Task: estimate the LAK on r2SCAN geometries result for a Ga atom (bonded to 4 O; 3.07 Å from the defect) at interstitial H (charge -1; as H on metal; nearest metals Ga at 1.5 Å, Ga at 3.0 Å, In at 3.0 Å, Ga at 3.1 Å and Ga at 3.2 Å) in a-In-Ga-O (cation ratio In:Ga = 3:1) (remark: such values missed their lab check; a learned potential made the glass; usually not the lowest form at this charge).
Answer: C_Q(⁷¹Ga) 24.2 MHz

Task: estimate the LAK on r2SCAN geometries result for a Ga atom (bonded to 5 O; 3.83 Å from the defect) at an O vacancy (charge +2; the missing O was bonded to 1 Ga and 2 Zn; nearest metals Zn at 2.6 Å, Zn at 2.8 Å, Zn at 2.9 Å, Ga at 2.9 Å and Ga at 3.5 Å) in InGaZnO4 in the amorphous state (remark: such values missed their lab check; a learned potential made the glass).
Answer: C_Q(⁷¹Ga) 19.4 MHz